r2SCAN+U predicts that monoclinic BaAg2NiF6 (P21/c) has a hull distance of 77 meV atom⁻¹ and a mass density of 5.72 g/cc.